PBE predicts that AsCNaO [R3m, #160] (remark: doubtful: it relaxed to a cell whose proportions differ from the given one's by over 8%) has an electron effective mass of 0.63 m_e.
When O2Si (amorphous) is measured, the electron mass is 0.5 m_e (film, tunnelling effective mass, thermally grown thin oxide, Fowler-Nordheim tunnelling). PBE+D3 predicts that beta-cristobalite O2Si [I-42d, #122] (at 2 GPa) has an electron effective mass of 0.53 m_e.